At the PBEsol on rescaled r2SCAN geometries level, He trapped at a vacancy of Ru in RuO2 (space group P42/mnm) (He next to 6 O) (remark: not checked against measurements; run without spin, though r2SCAN would give the crystal moments) shows a binding energy of interstitial helium to the vacancy excluding ZPE (positive for attraction) of 1.49 eV and an Eb(He–vacancy) for interstitial He (positive = bound, incl. r²SCAN ZPE) of 1.53 eV.

At the PBEsol on rescaled r2SCAN geometries level, He trapped at a vacancy of Si in Pd2Si (space group P-62m) (the lowest of the inequivalent Si sites, He next to 9 Pd) (remark: not checked against measurements) shows a binding energy of interstitial helium to the vacancy excluding ZPE (positive for attraction) of 1.30 eV and an Eb(He–vacancy) for interstitial He (positive = bound, incl. r²SCAN ZPE) of 1.31 eV.